First-principles data

| Formula | Space group | System | Functional | Remark | Result |
|---|---|---|---|---|---|
| ordered YScAl₀.₅In₀.₅N₃ | P2/m | (001) biaxial strain, ε = -3% | DFT-PBEsol | doubtful | harmonic mean of the directional hole effective masses 0.457 m_e |
| silicon dioxide (SiO₂) | C222₁ | ε_biax = -4.5% in the (100) plane, all other strains zero | DFT-PBEsol | - | total energy per atom referenced to zero strain 19.01 meV atom⁻¹; avg. in-plane stress (+ = tension) -4.193 GPa |
| WTiGe₂Si₂ | P4mm | - | DFT-r2SCAN | - | mean density of states in a window of roughly ±0.2 eV centred on EF 0.316 states/eV per atom |
| anti-K2NiF4-type Ca₄Bi₂O | - | - | LAK | - | volume 27.4 Å3/atom |
| double perovskite Cs₂NaInF₆ | - | - | DFT-PBEsol | - | softest optical mode frequency at q = 0 (negative if unstable) 69.55 cm^-1; ⟨ε∞⟩ 2.381; zero-frequency electronic refractive index (directional average) 1.543; birefringence (ne − no) 0.000 |
| WMoO6 | P21 | -1.5% uniaxial strain along [010] | DFT-PBE | - | harmonic mean of the directional hole effective masses 1.700 m_e |
| intermetallic Ru₃Rh₂Al₅ | P4/mmm | - | SevenNet-0 (machine-learned potential) | - | volume 13.6 Å3/atom |
| sodium silver chloride (NaAgCl₂) | P3m1 | - | HSE06@PBE | - | calculated minimum vertical band gap 3.491 eV |